When CuO (R3m) is calculated with rVV10, the average DOS within approximately ±0.2 eV of the Fermi level is 1.183 states/eV per atom. When WAlN2 (P3m1) is calculated with vdW-DF-cx, the average DOS within approximately ±0.2 eV of the Fermi level is 0.666 states/eV per atom and the avg. Fermi velocity v_F is 2.424 10⁵ m/s. When HfZnAl2 (P4/mmm) is calculated with SG4, the average DOS within approximately ±0.2 eV of the Fermi level is 0.256 states/eV per atom, the avg. Fermi velocity v_F is 8.231 10⁵ m/s, the Drude ħω_p (rms average over x, y and z) is 5.801 eV, the ħω_p,ab is 5.665 eV, the free-carrier plasma energy in the c direction is 6.063 eV and the bulk resistivity × MFP, directional mean is 14.03 10⁻¹⁶ Ω m². We ran PBEsol on CuIr2Sc3 (#123) (remark: doubtful) and found that its average DOS within approximately ±0.2 eV of the Fermi level is 0.476 states/eV per atom. When L12 Rh3Ti (-3% strain applied along the [111] axis) is calculated with r2SCAN, the average DOS within approximately ±0.2 eV of the Fermi level is 0.840 states/eV per atom, the avg. Fermi velocity v_F is 4.368 10⁵ m/s, the E_strain is 18.37 meV/atom and the uniaxial stress (tension positive) is -14.25 GPa. We ran HSEsol+SOC on AlAg2CaS4 (#121) (remark: doubtful: the average over energy may be far from the value at the Fermi level itself, and can even change the other way) and found that its average DOS within approximately ±0.2 eV of the Fermi level is 0.286 states/eV per atom. When CuRu (#38) is calculated with optPBE-vdW, the average DOS within approximately ±0.2 eV of the Fermi level is 1.017 states/eV per atom. When ZnRuHf2 (#225) is calculated with TM, the average DOS within approximately ±0.2 eV of the Fermi level is 0.505 states/eV per atom and the avg. Fermi velocity v_F is 4.187 10⁵ m/s.